Simulation summary

## Mo2Si5C7 [R3m]
DFT-PBE results
calculated band gap: 0.00 eV

## monoclinic ordered Si0.5Ge0.5 [Cm]
DFT-PBEsol results
energy relative to the I212121 order: 2.308 meV/atom

## cubic Co2RuSi [Fm-3m]
DFT-PBEsol results
energy of formation: -0.04 eV per atom

## triclinic Pb5SnS4Se2 [P1]
DFT-PBEsol results
volume: 26.2 Å³ per atom

## orthorhombic ordered Sn0.25Ge0.25Si0.5O2 [Pmmm], uniaxially strained by +1% along [010]
AM05 results
hole mass (harmonic mean over directions): 1.350 m_e

## ThGeO4 [I41/amd], -3% uniaxial strain along [100]
DFT-HSE06 results
calculated band gap: 5.65 eV

## orthorhombic KScZr2O6 [Amm2]
MACE-MPA-0 (machine-learned potential) results
bulk modulus: 121 GPa

## gallium(II) selenide (GaSe), freestanding sheet, in the unit cell of GaTe
DFT-PBEsol results
calculated smallest direct gap: 0.617 eV

## CeYCo4Si4 [C2/m], +1% biaxial strain in the (001) plane
DFT (LDA) results
lattice constant a: 10.46 Å
lattice constant b: 3.876 Å
lattice constant c: 7.614 Å
density: 6.687 g/cm³
mean distance to the nearest neighbour: 2.385 Å
shortest distance from Si to its first shell of neighbours: 2.228 Å

## cubic Gd6Rh12PdHg4 [Im-3m]
PBE+U results
net moment: 1.87 μB per atom

## monoclinic ordered PtS0.75Se0.75Te0.5 [Pm], uniaxially strained by +1.5% along [100]
vdW-DF-C09 results
energy relative to the unstrained cell: 0.452 meV/atom
uniaxial stress, positive in tension: 0.467 GPa

## rhombohedral LiHNb2O6 [R3], 3 GPa
TPSS results
hole mass (harmonic mean over directions): 1.671 m_e